- gaseous GaMe(vinyl)⁻, singlet, anion of: methyl(vinyl)gallium: ωB97X-D3(BJ) zero-point energy correction 2.022 eV
- gaseous TiCl3(OtBu)⁺, doublet, cation of: (tert-butoxo)trichlorotitanium: ωB97X-D3(BJ) (remark: the ion is at best metastable) zero-point energy correction 3.486 eV
- gaseous SrI⁺, singlet, cation of: strontium monoiodide: ωB97X-D3(BJ) zero-point energy correction 0.016 eV, harmonic wave number ν̃_harm 253 cm^-1
- gaseous PdF3⁻, singlet, anion of: palladium trifluoride: ωB97X-D3(BJ) zero-point energy correction 0.132 eV
- gaseous SiOCl(OH)⁺, doublet, cation of: chloro(hydroxo)oxosilicon: ωB97X-D3(BJ) zero-point energy correction 0.518 eV, lowest harmonic frequency 208 cm^-1, highest harmonic frequency 3832 cm^-1
- gaseous InMe2Br, name: bromodimethylindium: ωB97X-D3(BJ) zero-point energy correction 1.968 eV
- gaseous AlF3(NCMe), name: (acetonitrile)trifluoroaluminium: ωB97X-D3(BJ) zero-point energy correction 1.515 eV
- gaseous TiF4(thf)⁻, doublet, anion of: tetrafluoro(tetrahydrofuran)titanium: ωB97X-D3(BJ) zero-point energy correction 3.464 eV
- gaseous InCl2I, name: dichloroiodoindium: ωB97X-D3(BJ) zero-point energy correction 0.079 eV
- gaseous Ru(CO)2, name: dicarbonylruthenium: ωB97X-D3(BJ) zero-point energy correction 0.453 eV, lowest harmonic frequency 113 cm^-1, highest harmonic frequency 2116 cm^-1
- gaseous IrH(CO)2, name: dicarbonylhydridoiridium: ωB97X-D3(BJ) zero-point energy correction 0.661 eV, lowest harmonic frequency 56 cm^-1, highest harmonic frequency 2453 cm^-1
- gaseous CFBr⁻, doublet, anion of: bromofluoromethylene: ωB97X-D3(BJ) zero-point energy correction 0.097 eV
- gaseous RhCp2, name: bis(cyclopentadienyl)rhodium: ωB97X-D3(BJ) zero-point energy correction 4.550 eV
- gaseous Si(OMe)3(O2CH)⁻, doublet, anion of: (formato)trimethoxysilane: ωB97X-D3(BJ) (remark: the ion is at best metastable) zero-point energy correction 4.137 eV
- gaseous Ir(iPr-amd)(CO)2, name: dicarbonyl(N,N'-diisopropylacetamidinato)iridium: ωB97X-D3(BJ) zero-point energy correction 7.185 eV
- gaseous PhSH⁺, doublet, cation of: benzenethiol: ωB97X-D3(BJ) zero-point energy correction 2.752 eV
- gaseous Al(NMe2)2⁻, singlet, anion of: bis(dimethylamido)aluminium: ωB97X-D3(BJ) zero-point energy correction 4.422 eV
- gaseous MoO2FCl⁻, doublet, anion of: chlorofluorodioxomolybdenum: ωB97X-D3(BJ) zero-point energy correction 0.246 eV, lowest harmonic frequency 143 cm^-1, highest harmonic frequency 1019 cm^-1
- gaseous SnF(OH)3, name: fluorotrihydroxotin: ωB97X-D3(BJ) zero-point energy correction 1.135 eV, lowest harmonic frequency 86 cm^-1, highest harmonic frequency 3895 cm^-1
- gaseous AgCl(N2), name: chloro(dinitrogen)silver: ωB97X-D3(BJ) zero-point energy correction 0.226 eV, lowest harmonic frequency 60 cm^-1, highest harmonic frequency 2502 cm^-1
- gaseous CoO, name: cobalt monoxide: ωB97X-D3(BJ) zero-point energy correction 0.058 eV, harmonic wave number ν̃_harm 937 cm^-1
- gaseous Zn(NH2), name: amidozinc: ωB97X-D3(BJ) zero-point energy correction 0.647 eV
- gaseous Ir(dmae)2, name: bis(2-dimethylaminoethoxo)iridium: ωB97X-D3(BJ) zero-point energy correction 8.012 eV
- gaseous V(OiPr)2, name: diisopropoxovanadium: ωB97X-D3(BJ) zero-point energy correction 5.365 eV
- gaseous SiOCl, name: chlorooxosilicon: ωB97X-D3(BJ) zero-point energy correction 0.123 eV
- gaseous Mo(NtBu)(NMe2)2⁺, doublet, cation of: (tert-butylimido)bis(dimethylamido)molybdenum: ωB97X-D3(BJ) zero-point energy correction 7.981 eV
- gaseous GaCl3(thf)⁺, doublet, cation of: trichloro(tetrahydrofuran)gallium: ωB97X-D3(BJ) zero-point energy correction 3.377 eV
- gaseous TaOBr, name: bromooxotantalum: ωB97X-D3(BJ) (remark: a ground state's spin is unsure) zero-point energy correction 0.090 eV
- gaseous GeCl2(NEtMe)⁺, singlet, cation of: dichloro(ethylmethylamido)germanium: ωB97X-D3(BJ) (remark: the ion is at best metastable) zero-point energy correction 3.141 eV
- gaseous GeEt2⁺, doublet, cation of: diethylgermanium: ωB97X-D3(BJ) zero-point energy correction 3.530 eV
- gaseous As(OEt)2⁺, singlet, cation of: diethoxoarsenic: ωB97X-D3(BJ) zero-point energy correction 3.887 eV
- gaseous InMeCl2⁻, doublet, anion of: dichloro(methyl)indium: ωB97X-D3(BJ) zero-point energy correction 0.997 eV, lowest harmonic frequency 68 cm^-1, highest harmonic frequency 3149 cm^-1